DFT results

Within DFT (r2SCAN), an O atom (bonded to 2 Ga and 1 Zn at 1.86 to 1.91 Å) in a-In–Ga–Zn–O with cation ratio In:Ga:Zn = 1:4:1 (quenched sample no. 7, free of defects) (remark: such values missed their lab check; a learned potential made the glass) is found to have a ¹⁷O NMR quadrupolar coupling parameter C_Q of 5.77 MHz and an EFG asymmetry parameter η of 0.48. Within DFT (r2SCAN), an O atom (bonded to 2 In and 2 Zn; 3.31 Å from the defect) at an O vacancy (charge +2; the missing O was bonded to 1 In and 3 Zn; nearest metals Zn at 1.6 Å, Zn at 2.2 Å, Zn at 2.2 Å, In at 3.2 Å and In at 3.3 Å) in a-InZnO (In:Zn = 1:2) (remark: such values missed their lab check; a learned potential made the glass; includes a lasting rearrangement of the glass) is found to have a ¹⁷O NMR quadrupolar coupling parameter C_Q of 2.22 MHz and an EFG asymmetry parameter η of 0.47. Within LAK on r2SCAN geometries, an O atom (bonded to 2 In and 1 Ga; 3.27 Å from the defect) at an O vacancy (charge 0; the missing O was bonded to 1 In and 2 Ga; nearest metals Ga at 1.7 Å, In at 1.8 Å, Ga at 2.4 Å, Ga at 3.4 Å and Ga at 3.4 Å) in a-InGaO (In:Ga = 1:2) (remark: such values missed their lab check; a learned potential made the glass; it may ionize in a larger cell) is found to have a ¹⁷O NMR quadrupolar coupling parameter C_Q of 4.43 MHz. An O atom (bonded to 3 Ga; 3.20 Å from the defect) at an O vacancy (charge +2; the missing O was bonded to 3 Ga; nearest metals Ga at 1.6 Å, Ga at 2.2 Å, Ga at 2.6 Å, Ga at 3.3 Å and Ga at 3.4 Å) in amorphous Ga-Zn oxide (Ga:Zn = 5:1) was studied in LAK on r2SCAN geometries (remark: such values missed their lab check; a learned potential made the glass; includes a lasting rearrangement of the glass), where its ¹⁷O NMR quadrupolar coupling parameter C_Q equals 4.15 MHz. An O atom (bonded to 3 Ga; 3.69 Å from the defect) at interstitial H (charge -1; as H on metal; nearest metals Ga at 1.6 Å, Zn at 2.1 Å, Ga at 2.9 Å, Zn at 3.0 Å and Zn at 3.3 Å) in amorphous Ga-Zn oxide (Ga:Zn = 1:1) was studied in LAK on r2SCAN geometries (remark: such values missed their lab check; a learned potential made the glass; usually not the lowest form at this charge), where its ¹⁷O NMR quadrupolar coupling parameter C_Q equals 4.02 MHz. Within LAK on r2SCAN geometries, an O atom (bonded to 3 In and 1 Ga; 3.57 Å from the defect) at an O vacancy (charge 0; the missing O was bonded to 3 In and 1 Ga; nearest metals Ga at 1.6 Å, In at 2.0 Å, In at 2.6 Å, In at 2.6 Å and In at 3.6 Å) in a-In–Ga–Zn–O with cation ratio In:Ga:Zn = 3:2:1 (remark: such values missed their lab check; a learned potential made the glass) is found to have a ¹⁷O NMR quadrupolar coupling parameter C_Q of -2.35 MHz. An O atom (bonded to 2 In, 1 Ga and 1 Zn; to 2 In and 1 Ga without the defect; 2.52 Å from the defect) at an O vacancy holding one H (charge -1; as H on metal; the missing O was bonded to 2 In and 2 Zn; nearest metals Zn at 1.7 Å, In at 1.8 Å, Zn at 2.0 Å, In at 2.4 Å and In at 3.5 Å) in a-In–Ga–Zn–O with cation ratio In:Ga:Zn = 2:1:3 was studied in LAK on r2SCAN geometries (remark: such values missed their lab check; a learned potential made the glass; it may ionize in a larger cell; metals trap two of the electrons, and in HSE06 such forms are almost never as stable as charge +1), where its ¹⁷O NMR quadrupolar coupling parameter C_Q equals -4.00 MHz. Within LAK on r2SCAN geometries, an O atom (bonded to 1 In, 1 Ga and 2 Zn; 3.39 Å from the defect) at an O vacancy (charge 0; the missing O was bonded to 4 Zn; nearest metals Zn at 1.6 Å, Zn at 1.6 Å, Zn at 1.7 Å, Zn at 2.1 Å and Ga at 3.5 Å) in amorphous In-Ga-Zn oxide (In:Ga:Zn = 5:1:6) (remark: such values missed their lab check; a learned potential made the glass) is found to have a ¹⁷O NMR quadrupolar coupling parameter C_Q of -1.47 MHz.